Calculated properties

At the r2SCAN+rVV10 level, a surface N atom (bonded to H and 2 Si, and to Ga of the adsorbate; 0.8 Å below the adsorbate-free surface's top heavy atom) beside intact adsorbed GaMe3 on amorphous Si3N4 with 4.3 F and 4.3 NH per nm² (coverage 0.86 per nm²) (remark: one small patch, and a learned potential made the glass; the surface is metastable, as it has a lower form) shows a N–H bond length of 1.02 Å, a distance from N to its nearest bonded Si neighbour of 1.76 Å, a max. N-Si bond distance of 1.78 Å and a nitrogen–gallium bond distance to the adsorbate of 2.28 Å. According to r2SCAN+rVV10, a surface N atom (bonded to H, and to C of the adsorbate; accepting 2 H bonds from N; 2.0 Å above the adsorbate-free surface's top heavy atom) beside reacted CO2 (turned into CHNO2 (with NH from the slab, on Ti)) on fully NH-covered TiN(111), with NH on the N sites that continue the bulk lattice (1.08 nm⁻² coverage) (remark: an idealized termination; other products may be lower) has a N–H bond length of 1.02 Å, a nitrogen–carbon bond distance to the adsorbate of 1.30 Å and a shortest H···acceptor distance among hydrogen bonds accepted from N of 1.92 Å. According to r2SCAN+rVV10, a surface N atom (bonded to H and 3 Ga; level with the adsorbate-free surface's top heavy atom) beside the adsorbed product of the step H2 → H* + H* (H2 dissociates at a bond to H) on GaN(10-10) (clean surface) (1.01 nm⁻² coverage) (remark: the product may have lower forms) has a N–H bond length of 1.02 Å, a distance from N to its nearest bonded Ga neighbour of 1.93 Å and a max. N-Ga bond distance of 1.98 Å. According to r2SCAN+rVV10, an N atom (bonded to H, N and C) of intact adsorbed benzotriazole on clean CoSi₂(111) with the surface stacking sequence Si/Co/Si (0.91 nm⁻² coverage) has a N–H bond length of 1.01 Å, a N-N bond distance of 1.34 Å, a N–C bond length of 1.37 Å and a vertical position with respect to the top non-H surface atom prior to adsorption of 2.6 Å. At the r2SCAN+rVV10 level, an N atom (bonded to H, C and N; donating an H bond to O) of intact adsorbed 1,2,4-triazole on hydroxylated anatase TiO₂(001) at a terminal OH coverage of 4.7 nm⁻² (0.78 nm⁻² coverage) (remark: the real surface's full reconstruction is left out) shows a N–H bond length of 1.03 Å, a N–C bond length of 1.33 Å, a N-N bond distance of 1.35 Å, a H-to-acceptor separation in the H bond donated to oxygen of 1.80 Å and a vertical position with respect to the top non-H surface atom prior to adsorption of 1.2 Å. According to r2SCAN+rVV10, a surface N atom (bonded to 2 H and Al, and to Al of the adsorbate; donating 2 H bonds to N; level with the adsorbate-free surface's top heavy atom; one of 2 alike) beside the adsorbed product of the step N-AlMe(OiPr)* + N2H4 → N-Al(OiPr)(NHNH2)* + CH4 (earlier: AlMe2(OiPr) monomer binds at N-H and loses Me as CH4) on AlN(10-10) with one NH₂ on each surface Al atom and one H on each surface N atom (1.08 nm⁻² coverage) (remark: the product may have lower forms) has a N–H bond length of 1.02 Å, a N–Al bond length of 1.88 Å, a nitrogen–aluminum bond distance to the adsorbate of 2.07 Å and a minimum hydrogen–acceptor distance in hydrogen bonds donated to nitrogen of 2.11 Å.